Computed values

formula & symmetry & functional & computed HOMO-LUMO energy gap ΔE_HL [eV] & largest atomic spin magnetic moment [μB] \\
\hline
MoHf₂O₆ & P1̄ & HISS & 3.002 & 1.307 \\